Computed values

crystal	space group	case	functional	remark	electron affinity E_ea calculated with a semilocal XC functional [eV]	IE (semilocal DFT) [eV]
orthorhombic ordered Hg0.25Zn0.75S (010) surface	Pmn2_1, orthorhombic	-	r2SCAN+rVV10	-	4.39	6.14
orthorhombic Ca3PbSe4 (010) surface	Pmmm, orthorhombic	-	r2SCAN+rVV10	from the mean of two faces 0.6 eV apart	2.42	4.59
tetragonal BeMgSe2 (110) surface	I-42d, tetragonal	-	r2SCAN+rVV10	-	3.05	6.22
tetragonal BeCu2SnTe4 (100) surface	I-4, tetragonal	-	r2SCAN+rVV10	a learned potential puts a cut that couldn't be used 0.11 J/m² lower	4.73	4.99
rhombohedral HfLi2O6Te (11-20) surface	R3, rhombohedral	-	r2SCAN+rVV10	a learned potential puts a cut that couldn't be used 0.18 J/m² lower	4.18	8.18
Pb3O4	P42/mbc	(110) surface	r2SCAN+rVV10	-	3.52	5.02
orthorhombic BiGaSe (001) surface	Pnma, orthorhombic	-	r2SCAN+rVV10	-	4.26	5.04
Bi2TiO5	Cmc21	(310) surface	r2SCAN+rVV10	-	3.96	7.10
BaPr2NiO5	Immm	(010) surface	r2SCAN+U+rVV10	about 0.8 eV less on a face of like energy; 4f levels left out	2.93	5.39
triclinic Br4Pd4Te3 (011) surface	P-1, triclinic	-	r2SCAN+rVV10	-	5.20	5.96
BaBiO(BO3)	Pnma	(101) surface	r2SCAN+rVV10	-	1.92	6.01
PrBi2AuO4	P4/mmm	(001) surface	r2SCAN+rVV10	4f levels left out	4.04	5.34
hexagonal Ba3O9TiWZn (10-10) surface	P6_3mc, hexagonal	-	r2SCAN meta-GGA	about 1.4 eV more on a face of like energy	1.37	4.82
rhombohedral ordered ZnTe0.25Se0.75 (11-20) surface	R3m, rhombohedral	-	r2SCAN+rVV10	-	4.19	5.19
monoclinic Bi2In4Se9 (101) surface	P2_1/m, monoclinic	-	r2SCAN+rVV10	-	3.68	5.09
monoclinic O6Si2Zr (110) surface	C2/c, monoclinic	-	r2SCAN meta-GGA	about 1.4 eV more on a face of like energy	1.84	7.43